DFT results

| Compound | Symmetry | System | Functional | Remark | Result |
|---|---|---|---|---|---|
| Hf3ZrS8 | C2/m | +3% uniaxial strain along [001], other dimensions held | CHGNet 0.3.0+D3(BJ) (machine-learned potential) | - | energy relative to the unstrained cell 4.288 meV/atom; uniaxial stress, positive in tension 2.197 GPa |
| ordered Sn0.1Si0.9 | Cm | - | GFN1-xTB (tight binding) | doubtful | mean electron mass 0.44 m_e |
| Zn3SeTe2 | P3m1 | - | Stillinger-Weber (force field) | - | shear modulus (Hill average) 28.28 GPa; Young's modulus (Hill average) 74.70 GPa; elastic constant C11 114.5 GPa; elastic constant C12 54.15 GPa; elastic constant C13 45.31 GPa; elastic constant C33 107.4 GPa |
| ordered Zn0.25Hg0.75Se0.25Te0.75 | P4/mmm | - | MACE-MPA-0 (machine-learned potential) | - | energy of formation -0.06 eV/atom |
| ordered In0.75Ga0.25Sb | Amm2 | - | PBEsol | - | lowest optical phonon at the zone centre (negative if imaginary) 29.85 cm⁻¹ |
| Li2TiWO6 | R3 | - | PBEsol+U | - | hole mass (harmonic mean over directions) 1.913 m_e |
| ordered PbZr0.5Ti0.5O3 | Pmm2 | +1% biaxial strain parallel to (001), zero out-of-plane strain | r2SCAN | - | calculated smallest direct gap 2.727 eV |
| FeCo2Ni4Au | Pmm2 | - | r2SCAN | - | density of states within about 0.2 eV of the Fermi level 0.634 states/eV per atom; spin polarisation near the Fermi level -55.70 %; largest spin moment on one atom 3.006 μB |